{"formula": "beta-Si3N4", "sg": "P63/m", "case": "Hg on Si's site, charge 0, spin 1, about Cs symmetry, nucleus: Hg with 4 N at 2.04 to 2.16 Å, part of the defect, 2.16 Å from the atom with the most spin", "xc": "hybrid DFT (HSE06)", "remark": "the isotropic part lacks core polarization", "smallest principal ¹⁹⁹Hg hyperfine interaction constant by absolute value [MHz]": -428, "¹⁹⁹Hg principal hyperfine constant A2 (middle in magnitude) [MHz]": -549, "largest principal ¹⁹⁹Hg hyperfine interaction constant by absolute value [MHz]": -587}
{"formula": "argutite (GeO2)", "case": "substitutional mercury impurity at the germanium site (Hg_Ge), charge 0, spin 1, about D2h symmetry, nucleus: Hg with 6 O at 2.06 to 2.08 Å, part of the defect and with the most spin", "xc": "hybrid DFT (HSE06)", "remark": "the isotropic part lacks core polarization", "smallest principal ¹⁹⁹Hg hyperfine interaction constant by absolute value [MHz]": -1302, "¹⁹⁹Hg principal hyperfine constant A2 (middle in magnitude) [MHz]": -1302, "largest principal ¹⁹⁹Hg hyperfine interaction constant by absolute value [MHz]": -1366}